{"compound": "Ti3GeO8", "space_group": "P2/m", "method": "G0W0@r2SCAN (with r2SCAN's spin-orbit coupling added)", "computed lowest direct energy gap at the G0W0 level including spin–orbit interaction [eV]": 3.37, "computed direct QP gap minus fundamental QP gap (G_0W_0, SOC included) [eV]": 0.00}
{"compound": "BiAl(BO3)2", "space_group": "C2", "method": "G0W0@r2SCAN (with r2SCAN's spin-orbit coupling added)", "computed lowest direct energy gap at the G0W0 level including spin–orbit interaction [eV]": 6.66, "computed direct QP gap minus fundamental QP gap (G_0W_0, SOC included) [eV]": 0.31}
{"compound": "InSc₃S₆", "space_group": "C2/c", "method": "G0W0@r2SCAN (with r2SCAN's spin-orbit coupling added)", "computed lowest direct energy gap at the G0W0 level including spin–orbit interaction [eV]": 2.68, "computed direct QP gap minus fundamental QP gap (G_0W_0, SOC included) [eV]": 0.02}
{"compound": "Mg2CdTe3", "space_group": "Cc", "method": "G0W0@r2SCAN (with r2SCAN's spin-orbit coupling added)", "computed lowest direct energy gap at the G0W0 level including spin–orbit interaction [eV]": 2.97, "computed direct QP gap minus fundamental QP gap (G_0W_0, SOC included) [eV]": 0.00}
{"compound": "CdHg₂Te₂S", "space_group": "Cmc2₁", "method": "G0W0@r2SCAN (with r2SCAN's spin-orbit coupling added)", "computed lowest direct energy gap at the G0W0 level including spin–orbit interaction [eV]": 0.41, "computed direct QP gap minus fundamental QP gap (G_0W_0, SOC included) [eV]": 0.00}
{"compound": "BiInTe3", "space_group": "P21/m", "method": "G0W0@r2SCAN (with r2SCAN's spin-orbit coupling added)", "computed lowest direct energy gap at the G0W0 level including spin–orbit interaction [eV]": 0.47, "computed direct QP gap minus fundamental QP gap (G_0W_0, SOC included) [eV]": 0.04}
{"compound": "BaZn2O3", "space_group": "I4/mmm", "method": "G0W0@r2SCAN (with r2SCAN's spin-orbit coupling added)", "computed lowest direct energy gap at the G0W0 level including spin–orbit interaction [eV]": 4.06, "computed direct QP gap minus fundamental QP gap (G_0W_0, SOC included) [eV]": 0.88}
{"compound": "Ga₂CdSe₂S₂", "space_group": "C2", "method": "G0W0@r2SCAN (with r2SCAN's spin-orbit coupling added)", "computed lowest direct energy gap at the G0W0 level including spin–orbit interaction [eV]": 3.12, "computed direct QP gap minus fundamental QP gap (G_0W_0, SOC included) [eV]": 0.00}